| Crystal | Symmetry | Theory | Remark | Result | experiment |
|---|---|---|---|---|---|
| As4GeSe8 | F-43m | GW (G0W0 from r2SCAN) | - | computed min. direct gap 1.44 eV; Z(VBM) 0.75; spectral weight of the quasiparticle peak at the CBM 0.76; computed SOC-corrected band gap 0.91 eV; computed min. direct gap (incl. SOC) 1.40 eV | - |
| RbScSnTe3 | P21/m | r2SCAN+rVV10 | - | computed min. direct gap 1.08 eV; computed SOC-corrected band gap 0.96 eV | - |
| La2(SO4)3 | R-3c | r²SCAN | - | computed min. direct gap 5.49 eV | - |
| Cl4MnZn | P2/m | HSE | - | computed min. direct gap 4.70 eV | - |
| CdGeTeO6 | P-31c | HSE | - | computed min. direct gap 3.93 eV; computed SOC-corrected band gap 3.84 eV; computed min. direct gap (incl. SOC) 3.92 eV | - |
| La2ZnO4 | C2/m | GW (G0W0 from r2SCAN) | - | computed min. direct gap 5.11 eV; Z(VBM) 0.76; spectral weight of the quasiparticle peak at the CBM 0.83; computed SOC-corrected band gap 5.04 eV; computed min. direct gap (incl. SOC) 5.11 eV | - |
| Ba2Ca2BiAsO | I4mm | HSE | - | computed min. direct gap 0.90 eV; computed SOC-corrected band gap 0.39 eV; computed min. direct gap (incl. SOC) 0.39 eV | - |
| Cs2MnNp2S6 | C2/m | HSE | - | computed min. direct gap 2.21 eV | - |
| C10H24AlNO | P-1 | HSE | - | computed min. direct gap 5.54 eV; computed SOC-corrected band gap 5.49 eV | - |
| NaO6Si2Y | P21/c | HSE | - | computed min. direct gap 6.54 eV; computed SOC-corrected band gap 6.54 eV | - |
| F6MgSrZn | P-31c | HSE | - | computed min. direct gap 7.86 eV; computed SOC-corrected band gap 7.85 eV | - |
| F4O2Zn2 | C2/m | HSE | - | computed min. direct gap 4.80 eV | - |
| C2H9N4O5P | P-1 | HSE | - | computed min. direct gap 6.40 eV; computed SOC-corrected band gap 6.38 eV | - |
| Cl6CrLiSn | P-31c | r2SCAN+U | - | computed min. direct gap 1.59 eV; computed SOC-corrected band gap 1.56 eV | - |
| Ca2FeO12Si4Zn | C2 | r2SCAN+U | - | computed min. direct gap 3.03 eV | - |
| PdSiSe | Pca21 | HSE | - | computed min. direct gap 0.88 eV; computed SOC-corrected band gap 0.37 eV | - |
| ordered Rb2Se0.5S0.5 | P4/mmm | HSE | - | computed min. direct gap 2.83 eV; computed SOC-corrected band gap 2.79 eV | - |
| LiMnOsO6 | C2 | HSE | - | computed min. direct gap 1.56 eV | - |
| CeLi2NdO2Te2 | P4mm | HSE | 4f levels left out | computed min. direct gap 2.68 eV | - |
| B20 osmium monosilicide | - | HSE | - | computed min. direct gap 1.19 eV; computed SOC-corrected band gap 0.77 eV; computed min. direct gap (incl. SOC) 0.83 eV | band gap = 0.34 eV (direct) |
| GdO4Ru | P-1 | HSE | - | computed min. direct gap 1.90 eV | - |
| BGO (bismuth orthogermanate) | - | HSE | - | computed min. direct gap 4.99 eV; computed SOC-corrected band gap 4.47 eV; computed min. direct gap (incl. SOC) 4.52 eV | band gap = 4.1 eV (eulytite, 298 K, approximate) |
| K2MnO8RaV2 | P-3m1 | HSE | - | computed min. direct gap 4.22 eV; computed SOC-corrected band gap 4.03 eV | - |
| Br6CsPu | R-3m | HSE | - | computed min. direct gap 1.24 eV | - |